Computed values

ZrTi5S8 (space group Cmmm) (-3% uniaxial strain along [001]) was studied in r2SCAN, where its distance from Ti to its farthest first-shell neighbor equals 2.509 Å and its mean lateral strain ε_lat equals 0.971 %. TiNiAl6 (space group C2/m) (at 10 GPa) was studied in r2SCAN, where its distance from Ti to its farthest first-shell neighbor equals 2.756 Å and its relative volume change equals -7.161 %. Ti8CdCu3 (space group C2/m) (+2.4% uniaxial strain along [001]) was studied in r2SCAN, where its distance from Ti to its farthest first-shell neighbor equals 3.002 Å and its mean lateral strain ε_lat equals -0.952 %. Ti5Co6Cu (space group Immm) (-3% uniaxial strain along [001]) was studied in r2SCAN, where its distance from Ti to its farthest first-shell neighbor equals 3.137 Å and its mean lateral strain ε_lat equals 1.176 %.